{"formula": "the gas-phase oxidative addition Ir(hfac)(CO)2 + NH3 → IrH(hfac)(NH2)(CO)2", "case": "hfac: hexafluoroacetylacetonate", "xc": "PBE0-D3(BJ)//ωB97X-D3(BJ)", "remark": "the same calculation in ωB97M-V missed its lab check on activation energies", "singlet TS enthalpy relative to isolated reactants (T = 298 K) [kJ/mol]": 133.5}
{"formula": "amorphous InGaO_x (In/Ga = 3/1)", "case": "In atom (neighbours O at 2.07, 2.10, 2.13, 2.22 and 2.23 Å; nearest metal Ga at 2.89 Å; 2.35 Å from the defect) at an O vacancy (charge +1; the missing O was bonded to 2 In and 1 Ga; nearest metals Ga at 1.7 Å, In at 2.3 Å, In at 2.4 Å, In at 3.1 Å and Ga at 3.5 Å)", "xc": "DFT-r2SCAN", "remark": "a learned potential made the glass; this form is never the stable one in HSE06", "s-like net spin within the atom's PAW radius [electrons]": 0.004, "p spin population ρp inside the atom's PAW sphere [electrons]": 0.007, "d component of the site-projected spin magnetisation (PAW sphere) [electrons]": 0.006}
{"formula": "MgF2 (110)", "case": "ligand transfer F* + SiBr4 → Br* + SiFBr3, which hands Br to a top Mg atom (originally bonded to 5 F), surface area of 1.58 nm² per cell", "xc": "HSE06-D3(BJ)//r2SCAN+rVV10", "remark": "not checked against measurements; the ligand ends on another atom", "reaction energy from the most strongly bound state found to the separated products [eV]": 1.12}
{"formula": "migration of Ru atoms through the bulk molybdenum lattice", "xc": "RPBE", "remark": "the same calculation in r2SCAN missed its lab check", "migration energy of the substitutional ruthenium–molybdenum vacancy complex [eV]": 1.09}
{"formula": "MFM capacitor at 0 V (ferroelectric: tetragonal P4mm PbZr0.5Ti0.5O3 (001), both electrodes: Rh (001))", "case": "16 cation planes thick, ending in (Zr,Ti)O2 below and PbO above, ordered alloy, fcc Rh strained to fit the film, single domain, polarized toward the top interface, at the interface that the polarization points toward", "xc": "r2SCAN+rVV10", "remark": "not checked against measurements; the electrode is strained by up to 6.0%", "interfacial O–Rh contact density (O in the film, Rh in the electrode) [per nm²]": 3.1, "shortest O(film)–Rh(electrode) distance [angstrom]": 2.00, "mean interfacial bond length between film O and electrode Rh [angstrom]": 2.00, "interfacial Pb–Rh contact density (Pb in the film, Rh in the electrode) [per nm²]": 25.2, "shortest Pb(film)–Rh(electrode) distance [angstrom]": 2.76, "mean interfacial bond length between film Pb and electrode Rh [angstrom]": 3.04}
{"formula": "rutile germania", "case": "cobalt interstitial defect, in the lowest-lying minimum on its diffusion path", "xc": "DFT-r2SCAN", "remark": "a rival form or path lies close; not checked against measurements", "lowest eigenvalue of the elastic dipole tensor in charge state +3, with the Fermi level at the VBM (positive for lattice expansion) [eV]": 10.3, "elastic dipole tensor, middle principal component, q = +3, EF at VBM, positive if the defect expands the lattice [eV]": 15.6, "P_max(q = +3, EF = E_VBM), largest eigenvalue of the elastic dipole tensor (positive = expansion) [eV]": 35.0}
{"formula": "trinickel silicide", "sg": "Pm-3m", "case": "vacancy-mediated potassium diffusion, Ni-site substitutional–vacancy pair, vacancy also on the Ni site", "xc": "PBEsol on r2SCAN geometries", "remark": "the same calculation in r2SCAN missed its lab check", "activation energy for diffusion with a frozen-in vacancy concentration [eV]": 0.51}
{"formula": "loss of adsorbed cyclo[CH2CHCHCHCHCH] from adsorbed Ir(cyclo[CH2CHCHCHCHCH])(EtCp), leaving adsorbed Ir(EtCp), on Ir(100)", "xc": "harmonic transition-state theory on rev-vdW-DF2", "remark": "this method missed its lab check on barriers", "log10 of the reverse reaction rate per site in s⁻¹ at unit coverages and 300 °C": -4.5}